Ba2CuZn [P63/mmc], Cd at the Cu position (CdCu), 1 in every 8 substituted
functional: LDA
remark: doubtful: it includes the strain energy of another functional's geometry
substitution energy: -0.11 eV

ScSe2, Ti at the Sc position (TiSc) in a sheet, 1 in every 12 substituted
functional: HISS
theoretical widest gap near the Fermi level: 1.600 eV
theoretical gap between filled and empty levels: 1.600 eV
net spin moment of the cell: 1 μB
largest spin moment on one atom: 0.369 μB

NaBa4Ta3O12 [Im-3m]
functional: PBEsol
mean electronic relative permittivity: 4.821
long-wavelength refractive index (mean over directions): 2.196
birefringence (extraordinary less ordinary index): 0.000

YSc2Al [P4mm], (1 1 0)-oriented surface, slab thickness = 11.7 Å
functional: WC
work function: 3.20 eV